Calculated properties

When a substitutional Ag atom (AgSi) in diamond cubic Si in Fd3̄m (charge -1, spin 1, about C3v symmetry, nucleus: Si with 4 Si at 2.32 to 2.36 Å, 3.82 Å from the atom with the most spin, mean of 3 alike) is calculated with DD-PBE0 on HSE06 geometries (remark: the ground state is unsure), the Voronoi spin population of the atom is 0.016 electrons.